Crystal, Symmetry, System, Theory, Surface energy [J/m2]
TaNbP2, Imm2, "(010) surface, 6.7 Å film", DFT (PBE), 2.61
BeTa₂, "I4/mcm, No. 140", "(101) surface plane, 3.8 Å film", DFT (PBEsol), 3.01